compound	symmetry	system	theory	remark	calculated largest eigenvalue gap in the neighborhood of the Fermi level [eV]
SrBa2B2O6	C2/m	neutral B vacancy, supercell size: 33 atoms	DD-RSH-CAM	doubtful	5.464